Calculated properties

## hexagonal elemental ruthenium (space group P6₃/mmc), O atoms dispersed at random in the lattice interstices, 3.1 per 100 lattice sites
r²SCAN on PBEsol geometries results
rough share of the projected density of states at the Fermi level (on Ru): 100 %
rough share of the projected density of states at the Fermi level (on O): 0.0 %

## tetragonal zirconium trialuminide (space group I4/mmm), O atoms dispersed at random in the lattice interstices, D023 structure, 5.8 per 100 lattice sites
r²SCAN on PBEsol geometries results
rough share of the projected density of states at the Fermi level (on Zr): 73 %
rough share of the projected density of states at the Fermi level (on Al): 24 %
rough share of the projected density of states at the Fermi level (on O): 3 %

## orthorhombic palladium monosilicide (space group Pnma), site-exchange disorder, long-range order parameter 0.75, where 1 is ordered and 0 random
r²SCAN on PBEsol geometries results
remark: a cell changed shape, which a film might not allow
rough share of the projected density of states at the Fermi level (on Si): 26 %
rough share of the projected density of states at the Fermi level (on Pd): 74 %

## cubic cobalt disilicide (space group Fm3̄m), P randomly substituted for Si, 2.9 per 100 lattice sites, or 4% of the Si sites
r²SCAN on PBEsol geometries results
rough share of the projected density of states at the Fermi level (on Co): 78 %
rough share of the projected density of states at the Fermi level (on Si): 21 %
rough share of the projected density of states at the Fermi level (on P): 1 %

## hexagonal niobium disilicide (space group P6₂22), random vacancies on the Si sublattice, 5.8 per 100 lattice sites, or 9% of the Si sites
r²SCAN on PBEsol geometries results
rough share of the projected density of states at the Fermi level (on Nb): 85 %
rough share of the projected density of states at the Fermi level (on Si): 15 %

## amorphous solid Al₈Mo₃, melt-quenched
r²SCAN on PBEsol geometries results
remark: a learned potential made the glass
rough share of the projected density of states at the Fermi level (on Al): 14 %
rough share of the projected density of states at the Fermi level (on Mo): 86 %

## Ta (space group Im-3m), randomly placed interstitial O atoms, 12.0 per 100 lattice sites
r²SCAN on PBEsol geometries results
rough share of the projected density of states at the Fermi level (on Ta): 100 %
rough share of the projected density of states at the Fermi level (on O): 0.0 %

## amorphous solid Ru₆₅P₃₅, melt-quenched
r²SCAN on PBEsol geometries results
remark: a learned potential made the glass
rough share of the projected density of states at the Fermi level (on Ru): 97 %
rough share of the projected density of states at the Fermi level (on P): 3 %

## cubic IrAl (space group Pm3̄m), H atoms dispersed at random in the lattice interstices, 2.8 per 100 lattice sites
r²SCAN on PBEsol geometries results
rough share of the projected density of states at the Fermi level (on Ir): 98 %
rough share of the projected density of states at the Fermi level (on Al): 2 %
rough share of the projected density of states at the Fermi level (on H): 0.0 %

## cubic Mo₃Al (space group Pm3̄n), site-exchange disorder, long-range order parameter 0.75, where 1 is ordered and 0 random
r²SCAN on PBEsol geometries results
rough share of the projected density of states at the Fermi level (on Al): 1 %
rough share of the projected density of states at the Fermi level (on Mo): 99 %

## MoSi2 (space group I4/mmm), randomly placed Ge atoms on Si sites, 5.8 per 100 lattice sites, or 9% of the Si sites
r²SCAN on PBEsol geometries results
rough share of the projected density of states at the Fermi level (on Mo): 84 %
rough share of the projected density of states at the Fermi level (on Si): 14 %
rough share of the projected density of states at the Fermi level (on Ge): 2 %